Calculated properties

Sb-doped Si3Ge (P-4m2, 1.04% of Si sites substituted, 3.8×10²⁰ cm⁻³), ordered alloy host, neutral dopants in a periodic supercell, site with 2 Si and 2 Ge neighbors, lattice fixed at undoped r2SCAN values, C_2v site, without spin-orbit coupling
functional: DFT (r2SCAN)
remark: not checked against measurements; another form is close in energy, and other methods may prefer it
height of the conduction valley at 0.33 of the Γ-to-Z distance above the conduction band minimum in the pristine host: 0.189 eV
change on doping in the energy of the conduction valley at 0.33 of the way from Γ to Z relative to the band edge: 0.002 eV

Tl-doped Si3Ge (P-4m2, 1.5×10²¹ cm⁻³, 12.5% of Ge sites substituted), ordered alloy, periodically repeated neutral dopants, lattice constants fixed at the undoped r2SCAN values, no SOC
functional: TASK on r2SCAN geometries
remark: not checked against measurements
height of the conduction valley at 0.33 of the Γ-to-Z distance above the conduction band minimum in the pristine host: 0.254 eV
change on doping in the energy of the conduction valley at 0.33 of the way from Γ to Z relative to the band edge: 0.051 eV